Within B2GP-PLYP-D3(BJ)//ωB97X-D3(BJ), the gas-phase ion-pair formation e⁻ + Fe(CO)3(NCMe) → Fe(CO)2(NCMe)⁻ + CO⁺ + e⁻ (NCMe: acetonitrile) (remark: not checked against measurements; spin-contaminated) is found to have a thermochemical threshold energy at 0 K of 15.31 eV.
the gas-phase dissociative electron attachment e⁻ + EtC≡CEt → CH3CH2CCCH2CH2 + H⁻ (parent molecule: 3-hexyne) was studied in CCSD(T)//ωB97X-D3(BJ) (remark: not checked against measurements), where its thermochemical threshold energy at 0 K equals 3.60 eV.
Within r2SCAN-D4//ωB97X-D3(BJ), MoF2(NH2)⁺ formation from gas-phase MoF3(NH2) (e⁻ + MoF3(NH2) → MoF2(NH2)⁺ + F + 2e⁻) (remark: not checked against measurements) is found to have a thermochemical threshold energy at 0 K of 12.95 eV.
the gas-phase dissociative ionization e⁻ + Si(NH2)(OMe)2 → Si(NH2)(OMe)⁺ + OCH3 + 2 e⁻ was studied in B2GP-PLYP-D3(BJ)//ωB97X-D3(BJ) (remark: not checked against measurements), where its thermochemical threshold energy at 0 K equals 11.05 eV.